Simulation summary

reduced-density amorphous InGaZnO4 (ρ = 5.24 g cm⁻³), In atom (neighbours O at 2.05, 2.07, 2.08, 2.10 and 2.30 Å; nearest metal In at 3.39 Å; 5.14 Å from the defect) at an O vacancy (charge +1; the missing O was bonded to 2 In and 1 Ga; nearest metals In at 1.9 Å, In at 2.0 Å, Ga at 2.1 Å, Ga at 2.9 Å and In at 3.5 Å) / DFT (r2SCAN) (remark: a learned potential made the glass; this form is never the stable one in HSE06) / Ns↑ − Ns↓ in the atom's PAW sphere: 0.003 electrons / p component of the local spin magnetization in the PAW sphere: 0.002 electrons / d-projected spin population within the atomic PAW sphere: 0.001 electrons
B2 ScPt (space group Pm-3m), r2SCAN structure / r2SCAN + SOC + Boltzmann transport with a constant relaxation time (remark: the same calculation in r2SCAN missed its lab check on Hall coefficients for a constant mean free path; the lattice has imaginary phonons at 295 K in one or more functionals) / ordinary Hall coefficient for ωcτ ≪ 1 at 295 K (RH < 0 for electrons): 0.265 ×10⁻¹⁰ m³/C
α-quartz SiO2(0001) with 9.7 F per nm², band of the Si-F stretch of F bonded to Si (the higher in wavenumber of 2 such; one mode per cell), simulation cell of 1.4 nm² / DFT (PBEsol) (remark: such values missed their lab check in r2SCAN+rVV10) / harmonic vibrational frequency: 978 cm-1
the gas-phase dissociative electron attachment e⁻ + Mn(OH)2 → Mn(OH) + OH⁻ / CCSD(T)//ωB97X-D3(BJ) (remark: not checked against measurements) / Eth (thermochemical, 0 K): 2.65 eV
MoO(NH3) on Mo/N-terminated β-Mo2N(001) / r2SCAN+rVV10//rev-vdW-DF2 (remark: the same calculation in rev-vdW-DF2 missed its lab check) / E_f (vs. Mo(s), NH3(g), H2O(g), H2(g)): -1.12 eV
Al2O3 on In-terminated InAs(001), In atom (bonded to 1 H at 1.70 Å, 1 O at 2.13 Å and 2 As at 2.60 to 2.61 Å; 0.8 Å into the InAs from the interface) in a stack / r2SCAN ΔSCF on HSE06 geometries (remark: atoms' shifts narrowly missed their lab check; one small model of the interface) / core-level shift (CLS) of In 3d from its mean binding energy at interior sites of the InAs: -0.33 eV
gas-phase reaction Zn(iPr-amd)(C2H5) → ZnH(iPr-amd) + C2H4, iPr-amd: N,N'-diisopropylacetamidinate / r2SCAN+rVV10//PBE0-D3(BJ) (remark: not checked against measurements) / molar reaction enthalpy at 298 K: 105.6 kJ mol⁻¹
gas-phase reaction In(NMe2) → InH + MeN=CH2 / transition-state theory on CCSD(T)//PBE0-D3(BJ) (remark: not checked against measurements; the saddle lies below the separated products) / log10 k∞ (s⁻¹) at 200 °C: -1.2 / log10 k∞ (s⁻¹) at 300 °C: 1.4 / log10 k∞ (s⁻¹) at 400 °C: 3.3
a-Si3N4 surface bearing 4.3 NH2 groups and 4.3 NH groups per nm², reaction [CH3O3S]* + Ru(tmm)(CO)3 → [CH3O3S]Ru(tmm)(CO)2* + CO (Ru(tmm)(CO)3 = tricarbonyl(trimethylenemethane)ruthenium) at a full inhibitor layer of methanesulfonic acid (bound by MeSO3H + NH2* → CH3SO3* + NH3; 3.4 per nm²), less one molecule per cell,, supercell area of 1.16 nm² / rev-vdW-DF2//r2SCAN+rVV10 (remark: not checked against measurements; its edge-sharing tetrahedra may be unusually reactive; one patch of a glass that a learned potential made; the slab has a lower form) / reaction energy from the separated reactants to the adsorbed products: 0.90 eV / overall reaction energy, separated reactants to separated products: 1.07 eV
borophosphosilicate glass with three B and two P to 14 Si (modelled as Si28B6P4O75), one CO2 molecule, at one cell's lowest site, centred 2.88 Å from the nearest atom of the undisturbed glass, closest contact O to B 2.71 Å / rev-vdW-DF2 on r2SCAN+rVV10 geometries (remark: not checked against measurements; the glass is a bond-switching model) / E_sol (vs. free gas, < 0 if bound): -0.25 eV
scission of surface-bound Al(CH3)I2 into surface-bound AlI2 and CH3 on the Al termination of θ-CuAl2(001) / optB88-vdW//rev-vdW-DF2 (remark: the same calculation in rev-vdW-DF2 missed its lab check) / ETS − EIS, with the adsorbed reactant as initial state: 0.81 eV / TS energy vs. gas-phase reactant: -1.23 eV
amorphous indium-gallium oxide (1:2 In:Ga), O atom (bonded to 3 Ga at 1.85 to 1.92 Å), quenched sample no. 2, free of defects / r2SCAN with semicore states (remark: such values missed their lab check; a learned potential made the glass) / electric quadrupole coupling constant C_Q of the O-17 nucleus: 5.68 MHz
hexagonal Re2C (space group P63/mmc, No. 194), single-crystalline, (10-10) top surface, in-plane current with I ⟂ [-12-10], specularity parameter p = 0 at all surfaces / r2SCAN + a Boltzmann size-effect model (remark: not checked against measurements; its bulk resistivity comes from a calculation that missed its lab check) / resistivity of a 5 nm wide square wire at 295 K: 9.65 micro-ohm cm / resistivity of a 10 nm wide square wire at 295 K: 7.09 micro-ohm cm / resistivity of a 20 nm wide square wire at 295 K: 5.72 micro-ohm cm
reaction Fe(C2H4)(CO)3(g) + e⁻ → Fe(C2H4)(CO)2⁻(g) + CO(g) / PBE0-D3(BJ)//ωB97X-D3(BJ) (remark: not checked against measurements; a ground state's spin is unsure) / Eth (thermochemical, 0 K): -0.29 eV
hydroxylated monoclinic ZrO2(-111) surface (4.5 bridging OH/nm²), O atom (in C4H10O3P; bonded to P, and to Zr of the surface) of reacted BuPO3H2 (split into C4H10O3P (on Zr) and H (on O)), θ = 0.75 nm⁻² / HSE06 ΔSCF on r2SCAN+rVV10 geometries (remark: not checked against measurements; other products may be lower) / core-level O 1s binding-energy shift (relative to O bonded to P in gaseous BuPO3H2): -0.73 eV
diamond cubic Si (space group Fd-3m), Ga on Si's site next to Zn on Si's site, charge -1, atom: Ga with 3 Si at 2.37 Å and 1 Zn at 2.88 Å, part of the defect / HSE06 ΔSCF on r2SCAN geometries (remark: such values missed their lab check, which had only other elements; one k-point can split like atoms by about 0.3 eV; less sure, as charge may have moved towards the hole) / Ga 2p BE shift referenced to the gallium-on-silicon defect with charge -1: 0.89 eV